{"formula": "MoSi2-type Ti2Zn", "sg": "I4/mmm, No. 139", "xc": "MS0", "formation enthalpy [eV atom⁻¹]": -0.21}